Calculated properties

Sc7PBr12 in R-3 was studied in r²SCAN+rVV10, where its distance between the nearest scandium and phosphorus atoms equals 2.45 Å and its distance between the nearest scandium and bromine atoms equals 2.69 Å.
K2HBO2 in Cmc2_1 was studied in r²SCAN, where its distance between the nearest hydrogen and boron atoms equals 1.27 Å, its distance between the nearest boron and oxygen atoms equals 1.34 Å and its distance between the nearest potassium and oxygen atoms equals 2.66 Å.